Simulation summary

Crystal, Symmetry, Theory, Shear elastic modulus [GPa], Young's modulus of elasticity [GPa]
MnGaSi, P4/nmm, DFT-r2SCAN, 81, 198
In3GeO6, R-3, DFT-r2SCAN, 59, 158
Au₂TiAl, Fm3̄m, DFT-r2SCAN, 28, 81
Co₁₆Si₁₅As, Fm3̄m, DFT-r2SCAN, 88, 234
Y₄CoCu₃, Pm, DFT-r2SCAN, 25, 66
Ni₂Pd, I4/mmm, DFT-r2SCAN, 81, 215
NbCoGe, Pnma, DFT-PBEsol, 109, 281
TiCrC2, R-3m, r²SCAN+rVV10, 164, 408
Ba2NbN3, C2/c, DFT-r2SCAN, 31, 81
barium chromate(V), R3̄m, DFT-r2SCAN, 35, 91
In₂AsTe, P4/mmm, DFT-r2SCAN, 34, 86
RbAgSn₃, I4mm, r²SCAN+rVV10, 14, 38
KCa₂Si₃O₈(OH), P1̄, DFT-r2SCAN, 48, 123
Hf₂ZnSb₃, P4̄m2, DFT-r2SCAN, 55, 138
Hf₆Zr₃N, P6₃/mcm, DFT-r2SCAN, 63, 160
ScInSe2, R-3m, r²SCAN+rVV10, 28, 71
Mn₆Rh₅Al, Cmmm, DFT-r2SCAN, 89, 225
Mg2CdZnO4, I-42m, DFT-r2SCAN, 38, 102
PrZn₁₁, I4₁/amd, DFT-r2SCAN, 58, 145
MgIrSb, F-43m, DFT-r2SCAN, 40, 109
Zr₃Ta₂Ga₃, P6₃/mcm, DFT-r2SCAN, 91, 227
Ti3Ge2, P4/mbm, DFT-r2SCAN, 92, 225
Sn2WO5, P21/c, r²SCAN+rVV10, 18, 45
Fe13Ir3, Pm-3m, DFT-r2SCAN, 89, 233